the aqueous cleavage of the In-O bond of [In(OH)3-OSi(OH)3]⁻ (a cluster model of a silicate of In) by acid hydrolysis with H3O⁺, 3 further explicit waters, etchant at 1 mol/L, hydrolysis by r2SCAN-D4/SMD//B3LYP-D4 (remark: this method missed its lab check; the change with temperature is unreliable; the metal has fewer neighbors than in many solids, so may react far more easily than its film; the metal may hold too few waters; ωB97M-V's barriers on metals are below measured ones; forms with a further bridge, which can be much lower, were left out) => log10 of the Eyring rate per bond in s⁻¹ (80 °C, 1 mol/L of etchant) 7.2, log10 of the Eyring rate per bond in s⁻¹ (160 °C, 1 mol/L of etchant) 8.1
the aqueous cleavage of the Si-O bond of Si(OSi(OH)3)2F-OSi(OH)3 (a cluster model of SiO2) by OH⁻, 3 further explicit waters, etchant at 1 mol/L, associative path by PBE0-D3(BJ)/SMD//B3LYP-D4 (remark: this method missed its lab check; the change with temperature is unreliable) => log10 of the Eyring rate per bond in s⁻¹ (80 °C, 1 mol/L of etchant) 3.5
aqueous B(OH)2-NHSiH3 + HF2⁻ reaction (B–N cleavage, SiBN cluster model), microsolvated by 3 extra waters, 1 mol/L etchant, associative route by r2SCAN-D4/SMD//B3LYP-D4 (remark: this method missed its lab check; the change with temperature is unreliable) => log10 of the Eyring rate per bond in s⁻¹ (80 °C, 1 mol/L of etchant) 2.3
the aqueous cleavage of the Si-O bond of SiF3-OSi(NH2)3 (a cluster model of silicon oxynitride) by HF, 3 further explicit waters, etchant at 1 mol/L, associative path by ωB97M-V/C-PCM//B3LYP-D4 (remark: this method missed its lab check; the change with temperature is unreliable) => log10 of the Eyring rate per bond in s⁻¹ (80 °C, 1 mol/L of etchant) 6.8
the aqueous cleavage of the Si-N bond of Si(NH2)F2-NH2 (a cluster model of silicon nitride) by water (helped by H3PO4), 3 further explicit waters, etchant at 1 mol/L, associative path by r2SCAN-D4/SMD//B3LYP-D4 (remark: this method missed its lab check; the change with temperature is unreliable; ωB97M-V's Si-N barriers are far below those from measured etch rates) => log10 of the Eyring rate per bond in s⁻¹ (80 °C, 1 mol/L of etchant) 3.8, log10 of the Eyring rate per bond in s⁻¹ (160 °C, 1 mol/L of etchant) 5.8
aqueous Si–H oxidation of SiHF2-H with H2O2 as the oxidant, with 3 extra water molecules treated explicitly, 1 mol L⁻¹ etchant, oxidation via a multistep mechanism by DLPNO-CCSD(T)/CBS//B3LYP-D4 plus ωB97M-V/SMD solvation (remark: this method missed its lab check; the change with temperature is unreliable) => log10 of the Eyring rate per bond in s⁻¹ (80 °C, 1 mol/L of etchant) -1.6
the aqueous cleavage of the Si-N bond of Si(NH2)2F-NHSiH3 (a cluster model of silicon nitride) by acid hydrolysis with H3O⁺, 1 further explicit water, etchant at 1 mol/L, associative path by PBE0-D3(BJ)/SMD//B3LYP-D4 (remark: this method missed its lab check; the change with temperature is unreliable; probably overstates the barrier, as another protonated group would leave first; with so few waters the separated reactants lie too high, so the etchant seems too reactive; ωB97M-V's Si-N barriers are far below those from measured etch rates) => log10 of the Eyring rate per bond in s⁻¹ (80 °C, 1 mol/L of etchant) 2.0, log10 of the Eyring rate per bond in s⁻¹ (160 °C, 1 mol/L of etchant) 3.8
the aqueous oxidation of the Si-H bond of Si(OH)F2-H by HO2⁻, 3 further explicit waters, etchant at 1 mol/L, multistep oxidation by r2SCAN-D4/SMD//B3LYP-D4 (remark: this method missed its lab check; the change with temperature is unreliable) => log10 of the Eyring rate per bond in s⁻¹ (80 °C, 1 mol/L of etchant) 3.2
reaction in which HF cleaves the B–O bond of the borosilicate glass model fragment BF2-OSi(OH)3 in an aqueous medium, microsolvated by 3 extra waters, 1 mol/L etchant, associative route by DLPNO-CCSD(T)/CBS//B3LYP-D4 plus ωB97M-V/SMD solvation (remark: this method missed its lab check; the change with temperature is unreliable; rough, as its top isn't a saddle) => log10 of the Eyring rate per bond in s⁻¹ (80 °C, 1 mol/L of etchant) 2.1
cleavage of the Si–Si bond in the Si cluster model Si(SiH3)2(OH)-SiH3 by NH3 in water, 3 extra explicit H2O, [etchant] = 1 M, direct route, no adduct by ωB97M-V/C-PCM//B3LYP-D4 (remark: this method missed its lab check; the change with temperature is unreliable) => log10 of the Eyring rate per bond in s⁻¹ (80 °C, 1 mol/L of etchant) -6.8
the aqueous cleavage of the Si-Si bond of Si(OH)3-SiH3 (a cluster model of silicon) by OH⁻, 4 further explicit waters, etchant at 1 mol/L, associative path by r2SCAN-D4/SMD//B3LYP-D4 (remark: this method missed its lab check; the change with temperature is unreliable) => log10 of the Eyring rate per bond in s⁻¹ (80 °C, 1 mol/L of etchant) 4.4
acid-hydrolytic rupture of the Si–N linkage of Si(OH)3-NH2 (a molecular model of silicon nitride) by H3O⁺ in aqueous media, no further explicit waters, etchant at 1 mol/L, associative path by PBE0-D3(BJ)/SMD//B3LYP-D4 (remark: this method missed its lab check; the change with temperature is unreliable; with so few waters the separated reactants lie too high, so the etchant seems too reactive; ωB97M-V's Si-N barriers are far below those from measured etch rates) => log10 of the Eyring rate per bond in s⁻¹ (80 °C, 1 mol/L of etchant) 1.4, log10 of the Eyring rate per bond in s⁻¹ (160 °C, 1 mol/L of etchant) 3.6